First-principles data

When HfTiMo2Si4 (Pmm2) (at 3 GPa) is calculated with GGA-PBEsol, the density of states within about 0.2 eV of the Fermi energy is 0.423 states/eV per atom.

When Tl₂CuNiCl₆ (P3̄m1) is calculated with r²SCAN, the density of states within about 0.2 eV of the Fermi energy is 0.463 states/eV per atom and the maximum atom-resolved spin moment is 1.568 μB.